We ran rev-vdW-DF2 on CCHCHCCHC on Rh(111) with 4.0 preadsorbed CO per nm² (A = 1.01 nm²) and found that its shortest bond from adsorbate C to surface Rh is 1.95 Å, its longest C-C bond length within the adsorbate is 1.47 Å and its longest C-H bond length within the adsorbate is 1.10 Å.
We ran r2SCAN with spin–orbit coupling + Boltzmann transport with a constant mean free path on L10 PtCd (geometry optimized at the r²SCAN level) (remark: not checked against measurements) and found that its transverse orbital magnetoresistance Δρ/ρ (averaged over three axes, with field times mean free path at 100 T nm) is 0.41 %, its transverse orbital magnetoresistance Δρ/ρ (averaged over three axes, with field times mean free path at 1000 T nm) is 17 %, its longitudinal orbital magnetoresistance Δρ/ρ (averaged over three axes, with field times mean free path at 100 T nm) is 0.061 % and its longitudinal orbital magnetoresistance Δρ/ρ (averaged over three axes, with field times mean free path at 1000 T nm) is 1.7 %.
When aqueous-phase scission of the indium–antimony bond in InCl2(H2O)-SbH2 (a molecular model for InSb) by the OH⁻ ion (hydrolytic pathway, 1 M etchant, 3 added explicit waters) is calculated with r2SCAN-D4/SMD//B3LYP-D4 (remark: this method missed its lab check; includes the metal's uptake of water; the metal may hold too few waters), the Gibbs energy of the reactant complex relative to the separated reactants (25 °C) is -37.1 kJ/mol, the Gibbs energy of the intermediate relative to the separated reactants (with the bond broken and no new group other than water on the metal, 25 °C) is 64.3 kJ/mol, the Gibbs energy of the second transition state relative to the separated reactants (H transfer, 25 °C) is 71.0 kJ/mol and the Gibbs energy of the product complex relative to the separated reactants (25 °C) is 16.8 kJ/mol.
We ran r2SCAN+rVV10 on a freestanding (001)-oriented HfO2 thin film 6 cation layers thick, cut from the ferroelectric orthorhombic Pca2_1 phase (polar axis c, with 1 × (O²⁻ added on the positive face and O²⁻ taken off on the negative face) per 26 Å² cell, faces named by its polarization as cut) (remark: not checked against measurements; the film left that phase as it relaxed, and what it became depends on the search) and found that its change from the bulk in the spacing between cation layers 1 and 2 (counted from the polarization's positive face) is 4.6 %, its change from the bulk in the spacing between cation layers 2 and 3 (counted from the polarization's positive face) is 4.1 %, its change from the bulk in the spacing between cation layers 3 and 4 (counted from the polarization's positive face) is 3.8 %, its change from the bulk in the spacing between cation layers 4 and 5 (counted from the polarization's positive face) is 4.1 % and its change from the bulk in the spacing between cation layers 5 and 6 (counted from the polarization's positive face) is 4.6 %.
We ran RPBE on Co_3/TiC(100) (clean surface) (unreacted on the surface) (remark: the same calculation in r2SCAN+rVV10 missed its lab check; its magnetic state differs between methods) and found that its energy of the heaped or upright form less the flat-lying form is 1.22 eV.
We ran r2SCAN+rVV10 on polar orthorhombic (Pca2_1) HfO2, La on 12.5% of cation sites, Ce on 6.25% of cation sites, compensating O vacancies on 3.12% of O sites (fully relaxed, single Hf26La4Ce2O62 SQS) (remark: the polar phase is strongly distorted) and found that its volume per cation site is 34.95 Å³ and its mean polar displacement of the anions from their fluorite sites is 0.185 Å.
We ran PBE0-D3(BJ)//ωB97X-D3(BJ) on the gas-phase dissociative electron attachment e⁻ + MeC≡CMe → CH3CC + CH3⁻ (parent molecule: 2-butyne) (remark: not checked against measurements) and found that its thermochemical threshold energy at 0 K is 5.51 eV.
When an O atom (bonded to 1 Ga and 3 Zn at 1.86 to 2.08 Å) in a-InGaZnO4 at a low density of 5.53 g/cm³ (quenched sample no. 1, free of defects) is calculated with r2SCAN with semicore states (remark: such values missed their lab check; a learned potential made the glass), the quadrupole coupling C_Q of ¹⁷O is -2.45 MHz.
We ran harmonic transition-state theory on r2SCAN+rVV10//rev-vdW-DF2 on the reaction ScHCl2* → ScCl2* + H* on Al/Sc-terminated Al3Sc(111) (remark: the same calculation in rev-vdW-DF2 missed its lab check on barriers) and found that its log10 of the forward rate constant in s⁻¹ (200 °C) is 11.1, its log10 of the forward rate constant in s⁻¹ (300 °C) is 11.5, its log10 of the forward rate constant in s⁻¹ (400 °C) is 11.8 and its log10 of the backward rate constant in s⁻¹ (300 °C, per site at unit coverages) is 10.3.
We ran r2SCAN-D4//ωB97X-D3(BJ) on the gas-phase dissociative ionization e⁻ + Ir(PF3)3 → Ir(PF3)2 + PF3⁺ + 2 e⁻ (remark: not checked against measurements) and found that its thermochemical threshold energy at 0 K is 13.09 eV.
We ran r2SCAN on polar orthorhombic (Pca2_1) ZrO2, La on 6.25% of cation sites, Ce on 3.12% of cation sites, compensating O vacancies on 1.56% of O sites (fully relaxed, single Zr29La2CeO63 SQS) (remark: not checked against measurements) and found that its mean optical permittivity is 5.05.
When CHNH* → CNH* + H* on the Si-terminated NiSi2(111) surface is calculated with harmonic transition-state theory on RPBE//rev-vdW-DF2, the log10 of the forward rate constant in s⁻¹ (200 °C) is 2.7, the log10 of the forward rate constant in s⁻¹ (300 °C) is 4.5, the log10 of the forward rate constant in s⁻¹ (400 °C) is 5.8 and the log10 of the backward rate constant in s⁻¹ (300 °C, per site at unit coverages) is 8.6.
We ran r2SCAN+rVV10 on 12.5% Ce-substituted polar orthorhombic HfO2 (Pca21) with layer-by-layer dopant filling of adjacent cation planes normal to b (unstrained Hf28Ce4O64 supercell) and found that its effective coordination number of Ce is 6.8, its mean bond length of Ce is 2.272 Å, its effective coordination number of Hf is 6.8, its mean bond length of Hf is 2.135 Å, its effective coordination number of O is 3.4 and its mean bond length of O is 2.147 Å.
When MoCl5 adsorbed on w-CoO(0001) with a bridging OH density of 5.7 × 10¹⁴ cm⁻² (Co native oxide model) (supercell area of 1.40 nm²) is calculated with transition-state theory on r2SCAN+rVV10 (remark: not checked against measurements; includes a rearrangement of the surface), the Arrhenius activation energy of molecular desorption (250 °C) is 4.37 eV, the log10 of the prefactor of molecular desorption in s⁻¹ (250 °C) is 17.5, the log10 of the rate constant of molecular desorption in s⁻¹ (150 °C) is -34.5, the log10 of the rate constant of molecular desorption in s⁻¹ (250 °C) is -24.5, the log10 of the rate constant of molecular desorption in s⁻¹ (350 °C) is -17.8 and the log10 of the rate constant of molecular desorption in s⁻¹ (450 °C) is -12.9.
We ran RPBE//r2SCAN+rVV10 on the ligand transfer O* + TiF4 → O-TiF3* + F*, which hands F to a top Zn atom (originally bonded to 3 O) on bare wz-ZnO(10-10) (cell area 1.34 nm²) (remark: not checked against measurements; a higher saddle may lie on the way; the ligand ends on another atom; the saddle may be that of another motion) and found that its activation barrier (from the adsorbed state) is 0.66 eV, its transition-state energy (relative to the separated reactants) is -0.08 eV and its reverse barrier is 0.88 eV.
When an uncharged 180° domain wall in an NbOI2-type monolayer of NbOBr2 (started within a pair of chains, two walls per 4 cells) is calculated with PBEsol (remark: not checked against measurements; the wall may be at a saddle, and functionals differ widely), the wall energy (negative if stripes are preferred) is 0.72 meV/Å, the wall width (from the steepest gradient between rows) is 3.1 Å and the peak polar displacement between the walls as a share of the uniform layer's is 1.